DFT results

* ZrS₂/PtS₂ vdW heterojunction: HSE06 with r2SCAN's spin-orbit shift calculated bandgap of PtS₂ 2.62 eV, calculated bandgap of ZrS₂ 1.98 eV
* Sb₂Te₂Se/MoSi₂N₄ vdW heterojunction: HSE06 with r2SCAN's spin-orbit shift calculated bandgap of MoSi₂N₄ 2.40 eV, calculated bandgap of Sb₂Te₂Se 0.762 eV